Computed values

* IrP (iridium phosphide) (#14), nonmagnetic calculation: r2SCAN mean atomic volume 14.6 Å³/atom
* LiNbO3-type ZnTiO₃: r2SCAN, of the electrons alone, at long wavelengths RI 2.351, optical birefringence 0.144